Computed values

Calculations on an added yttrium atom in sp²-hybridized amorphous BN (charge +3, mean over cells' lowest sites) with DFT (r2SCAN) (remark: this method missed its lab check; the glass is a bond-switching model) yield a distance between Y and the closest atom of 2.22 Å.

Calculations on Y_i in a-Si:H ([H] = 10 at.%) (charge +3, mean over cells' lowest sites) with DFT (r2SCAN) (remark: this method missed its lab check; a learned potential made the glass) yield a distance between Y and the closest atom of 2.43 Å.